Computed values

* amorphous InGaZnO4, O atom (of a hydroxyl; neighbours Ga at 2.09 Å (which has 5 O), In at 2.11 Å (5 O), Zn at 2.23 Å (5 O); H at 0.991 Å; 0.99 Å from the defect) at interstitial H (charge +1; as a hydroxyl; nearest metals In at 2.5 Å, Ga at 2.6 Å, Ga at 2.7 Å, Zn at 2.7 Å and In at 3.0 Å), 1 eV broadening, energy scale calibrated to ZnO's measured peak: r²SCAN with a full core hole (remark: such values missed their lab check; a learned potential made the glass) onset of the O K-edge absorption (where the cross-section reaches 0.25 Mb) 533.14 eV, centroid of the O K-edge absorption (over 528 to 548 eV) 539.25 eV, peak energy of the O K-edge absorption (1st of 2 peaks) 536.7 eV, peak energy of the O K-edge absorption (2nd of 2 peaks) 538.8 eV